Calculations on an O atom (of a hydroxyl; neighbours Ga at 1.90 Å (which has 4 O), In at 2.17 Å (5 O); H at 0.981 Å; 0.98 Å from the defect) at interstitial H (charge +1; as a hydroxyl; nearest metals Ga at 2.5 Å, Ga at 2.6 Å, In at 2.6 Å, Ga at 2.9 Å and Zn at 3.1 Å) in amorphous InGaZnO4 with r²SCAN ΔSCF (remark: a learned potential made the glass; without the cell's charged background, about 0.2 eV higher per unit of positive charge) yield an EB(O 1s) − ⟨EB(O 1s, defect-free film)⟩ of 1.80 eV. With HSE06 ΔSCF on r²SCAN geometries, we obtain for a copper substitutional on zinc paired with a hydrogen interstitial defect in zinc oxide (ZnO) (charge 0, atom: O with 1 H at 0.99 Å and 3 Zn at 2.03 to 2.04 Å, 1.0 Å from the defect) (remark: such values missed their lab check) a change in oxygen 1s binding energy from its perfect-crystal value of 1.74 eV. With r²SCAN ΔSCF on HSE06 geometries, we obtain for an O atom (bonded to 3 Zr at 2.04 to 2.13 Å; 5.3 Å into the amorphous ZrO2 from the interface) in a stack of amorphous ZrO₂ on an amorphous SiO₂ substrate (remark: atoms' shifts narrowly missed their lab check; one small model of the interface) an O 1s CLS vs. mean BE inside a-ZrO₂ of 0.27 eV. Calculations on an O atom (neighbours Ga at 1.83 Å (which has 4 O), Ga at 1.91 Å (5 O), In at 2.07 Å (6 O)) in amorphous InGaZnO_x (In/Ga/Zn molar ratio 2/1/1) (quenched structure 6, no defects) with HSE06 ΔSCF on r²SCAN geometries (remark: not checked against measurements; a learned potential made the glass) yield an EB(O 1s) − ⟨EB(O 1s, defect-free film)⟩ of 0.48 eV. With r²SCAN ΔSCF on r²SCAN+rVV10 geometries, we obtain for an O atom (in CH3O; bonded to C, and to 3 La of the surface; accepting an H bond from O) of reacted MeOH (split into CH3O (on La) and H (on La and O)) on clean h-La₂O₃(0001) surface (coverage 0.83 × 10¹⁴ cm⁻²) (remark: not checked against measurements; other products may be lower; a little less sure, as it converged slowly) a chemical shift ΔEb of the O 1s binding energy relative to O bound to H and C in gaseous methyl alcohol of -4.07 eV and a final-state (screening) part of the O 1s shift (relative to O bonded to H and C in gaseous MeOH) of -2.87 eV. Calculations on an O atom (bonded to 3 Hf at 2.09 to 2.15 Å; 1.9 Å from the defect's centre; 4.3 Å into the amorphous HfO2 from the electrode's outer plane) at an O vacancy (3.8 Å into the amorphous HfO2 from the electrode's outer plane) in a stack of amorphous HfO2 between TaN(001) electrodes with 4.8 more O per nm² with r²SCAN ΔSCF (remark: atoms' shifts narrowly missed their lab check; one small model of the interface; the stack has a lower, rebuilt form) yield a change in the same atom's O 1s binding energy on introducing the defect of 0.47 eV. With r²SCAN ΔSCF on HSE06+D3(BJ) geometries, we obtain for an O atom (bonded to 3 Hf at 2.05 to 2.29 Å; 6.3 Å into the amorphous HfO2 from the interface) in a stack of amorphous HfO2 on monolayer WS2 (remark: atoms' shifts narrowly missed their lab check; one small model of the interface) an O 1s CLS vs. mean BE inside a-HfO₂ of -0.30 eV. With PBEsol ΔSCF on r²SCAN geometries, we obtain for an arsenic substitutional on silicon paired with an oxygen substitutional on carbon in 4H-silicon carbide (space group P6₃mc) (4H polytype, charge +1, on the C site with 4 Si at 1.88 to 1.90 Å and the Si site with 4 C at 1.88 to 1.89 Å, atom: O with 3 Si at 1.78 to 1.83 Å, part of the defect) (remark: such values missed their lab check) an O 1s core-level binding energy shift relative to substitutional O on the C site in charge state +2 of -1.18 eV. With RPBE ΔSCF on r²SCAN+rVV10 geometries, we obtain for an O atom (bonded to C, and to Ru of the surface; one of 2 alike) of intact adsorbed CoCp(CO)2 on bare Ru(0001) surface (coverage 0.99 × 10¹⁴ cm⁻²) (remark: not checked against measurements; at best metastable, as a reacted form is lower) a core-level O 1s binding-energy shift (relative to O bonded to C in gaseous CoCp(CO)2, after adding the adsorbate-free surface's work function) of -3.24 eV. With LAK ΔSCF on r²SCAN geometries, we obtain for an O atom (of a hydroxyl; neighbours Ga at 2.08 Å (which has 6 O), Ga at 2.09 Å (6 O), In at 2.26 Å (4 O); H at 0.969 Å; 0.97 Å from the defect) at interstitial H (charge -1; as a hydroxyl; nearest metals Ga at 2.3 Å, Ga at 2.5 Å, In at 2.7 Å, Ga at 2.9 Å and In at 3.1 Å) in In-Ga-O in the amorphous phase (In:Ga at. ratio 1:2) (remark: a learned potential made the glass; metals trap two of the electrons, and in HSE06 such forms are almost never as stable as charge +1; without the cell's charged background, about 0.2 eV higher per unit of positive charge) an EB(O 1s) − ⟨EB(O 1s, defect-free film)⟩ of 1.79 eV. With LAK ΔSCF on r²SCAN geometries, we obtain for an O atom (bonded to 3 Hf at 2.07 to 2.19 Å; 4.3 Å into the amorphous HfO2 from the electrode's outer plane) in a stack of amorphous HfO2 and amorphous SiO2 between TiN(001) electrodes with 1.7 more O per nm² (remark: atoms' shifts narrowly missed their lab check; one small model of the interface; the shift's zero is unsure by a few tenths of an eV) a ΔEB(O 1s) relative to the a-HfO₂ average taken 3–5.5 Å from the metal electrode of 0.08 eV. With HSE06 ΔSCF, we obtain for an O atom (bonded to 1 Zn at 1.89 Å, 1 Mg at 1.98 Å and 1 In at 2.05 Å; bonded to the added Mg; 2.1 Å into the amorphous InGaZnO4 from the interface) at Mg on Ga's site with added H (charge 0; 4.3 Å into the amorphous InGaZnO4 from the interface) in a stack of amorphous SiO2 on amorphous InGaZnO4 (model 2) (remark: atoms' shifts narrowly missed their lab check; one small model of the interface) an oxygen 1s binding energy minus its average over the interior of the amorphous InGaZnO₄ lacking the defect of -0.80 eV. With HSE06 ΔSCF, we obtain for an O atom (bonded to 1 Ga at 1.81 Å and 3 Zn at 2.02 to 2.07 Å; 6.9 Å into the amorphous InGaZn4O7 from the interface) in a stack of amorphous HfO2 on amorphous InGaZn4O7 (remark: atoms' shifts narrowly missed their lab check; one small model of the interface) an O 1s CLS vs. mean BE inside a-InGaZn₄O₇ of 0.52 eV. With HSE06 ΔSCF on r²SCAN+rVV10 geometries, we obtain for an O atom (in C5HF6O2; bonded to C, and to Ti of the surface; one of 2 alike) of reacted hexafluoroacetylacetone (enol) (split into C5HF6O2 (on Ti) and H (on O)) on bare anatase TiO2(101) (coverage 0.86 per nm²) (remark: not checked against measurements; other products may be lower) a core-level O 1s binding-energy shift (relative to O bonded to C in gaseous Hhfac) of -1.57 eV. Calculations on an O atom (bonded to 2 Ge at 1.79 to 1.80 Å with an angle of 135°; 0.8 Å into the Ge from the interface) in a stack of GeO2 on Ge(001) with HSE06 ΔSCF (remark: atoms' shifts narrowly missed their lab check; one small model of the interface; includes this model's interface dipole) yield an O 1s CLS vs. mean BE inside a-GeO₂ of -1.15 eV. Calculations on an arsenic substitutional on silicon paired with a germanium substitutional on silicon in α-quartz silica (space group P3₂21) (charge +1, atom: O with 1 As at 1.68 Å and 1 Ge at 1.80 Å, 1.7 Å from the defect) with r²SCAN ΔSCF (remark: such values missed their lab check) yield a change in oxygen 1s binding energy from its perfect-crystal value of 1.82 eV, an O 1s BE shift due to initial-state effects, relative to the perfect lattice of 2.63 eV and a screening contribution to the O 1s binding-energy shift with respect to the pristine crystal of -0.81 eV. With r²SCAN ΔSCF, we obtain for an O atom (of a hydroxyl; neighbours Zn at 1.98 Å (which has 4 O), Zn at 2.05 Å (4 O), Zn at 2.06 Å (4 O); H at 0.989 Å; 0.99 Å from the defect) at interstitial H (charge +1; as a hydroxyl; nearest metals Zn at 2.3 Å, Zn at 2.4 Å, Zn at 2.8 Å, In at 2.9 Å and Zn at 2.9 Å) in amorphous In-Ga-Zn oxide (In:Ga:Zn = 4:2:3) (remark: a learned potential made the glass; without the cell's charged background, about 0.2 eV higher per unit of positive charge) an EB(O 1s) − ⟨EB(O 1s, defect-free film)⟩ of 1.40 eV. With HSE06 ΔSCF, we obtain for an O atom (bonded to 3 Si at 1.76 to 1.86 Å; 2.6 Å from the defect's centre; 1.6 Å into the Si from the interface) at interstitial H (charge +1; 0.5 Å into the amorphous SiO2 from the interface) in a stack of SiO₂ on (001) silicon under 1.5% in-plane biaxial compression (remark: atoms' shifts narrowly missed their lab check; one small model of the interface; includes a wider rearrangement of the stack) a change in the same atom's O 1s binding energy on introducing the defect of 2.24 eV. With HSE06 ΔSCF on r²SCAN geometries, we obtain for the oxygen self-interstitial paired with the oxygen self-interstitial in alpha-aluminum oxide (charge -2, atom: O with 4 Al at 1.86 to 1.91 Å and 5 O at 2.22 to 2.39 Å, part of the defect) (remark: such values missed their lab check) a change in oxygen 1s binding energy from its perfect-crystal value of -2.06 eV. Calculations on a zinc substitutional on indium in bixbyite indium(III) oxide (space group Ia-3) (charge -1, on the In site with 6 O at 2.18 Å, atom: O with 3 In at 2.11 to 2.20 Å and 1 Zn at 2.17 Å, 2.2 Å from the defect) with r²SCAN ΔSCF (remark: such values missed their lab check) yield a change in oxygen 1s binding energy from its perfect-crystal value of -0.68 eV, an O 1s BE shift due to initial-state effects, relative to the perfect lattice of -0.66 eV and a screening contribution to the O 1s binding-energy shift with respect to the pristine crystal of -0.02 eV. Calculations on an O atom (neighbours In at 2.07 Å (which has 5 O), In at 2.12 Å (5 O), In at 2.16 Å (5 O); 2.6 Å from the defect) at an O vacancy (charge +2; the missing O was bonded to 3 In and 1 Zn; nearest metals Zn at 2.3 Å, In at 2.3 Å, In at 2.4 Å, In at 2.7 Å and Zn at 3.1 Å) in amorphous In-Ga-Zn oxide (In:Ga:Zn = 10:1:1) with HSE06 ΔSCF on r²SCAN geometries (remark: not checked against measurements; a learned potential made the glass; without the cell's charged background, about 0.2 eV higher per unit of positive charge) yield an EB(O 1s) − ⟨EB(O 1s, defect-free film)⟩ of 0.43 eV. With PBEsol ΔSCF on r²SCAN geometries, we obtain for an O atom (bonded to 3 Al at 1.75 to 1.85 Å; 3.2 Å into the amorphous Al2O3 from the electrode's outer plane) in a stack of amorphous Al₂O₃ sandwiched between two Mo(110) electrodes (remark: atoms' shifts narrowly missed their lab check; one small model of the interface; the stack has a lower, rebuilt form; the shift's zero is unsure by a few tenths of an eV) a ΔEB(O 1s) relative to the a-Al₂O₃ average taken 3–5.5 Å from the metal electrode of -0.21 eV, an O 1s core-level shift in the initial-state approximation with respect to the mean line in the amorphous Al₂O₃ between 3 and 5.5 Å from the metal of -0.50 eV and a final-state (relaxation) component of the O 1s chemical shift referenced to the mean peak position in amorphous Al₂O₃ at 3 to 5.5 Å from the metal of 0.29 eV. Calculations on an O atom (neighbours Ga at 1.92 Å (which has 4 O), Zn at 1.94 Å (4 O), Zn at 1.99 Å (4 O), Zn at 2.06 Å (4 O); 2.96 Å from the defect) at interstitial H (charge -1; as H on metal; nearest metals Zn at 1.7 Å, In at 2.0 Å, Zn at 2.4 Å, Zn at 3.1 Å and Ga at 3.3 Å) in amorphous InGaZnO_x (In/Ga/Zn molar ratio 1/1/4) with HSE06 ΔSCF on r²SCAN geometries (remark: not checked against measurements; a learned potential made the glass; usually not the lowest form at this charge; without the cell's charged background, about 0.2 eV higher per unit of positive charge) yield an EB(O 1s) − ⟨EB(O 1s, defect-free film)⟩ of 0.33 eV. With HSE06 ΔSCF, we obtain for an O atom (bonded to 2 Si at 1.61 to 1.65 Å with an angle of 140°; 3.2 Å from the defect's centre; 0.5 Å into the amorphous Si4O5N2 from the interface) at interstitial H (charge -1; 0.7 Å into the Si from the interface) in a stack of Si₄O₅N₂/Si(001) interface (remark: atoms' shifts narrowly missed their lab check; one small model of the interface) an oxygen 1s binding energy minus its average over the interior of the amorphous Si₄O₅N₂ lacking the defect of -1.17 eV.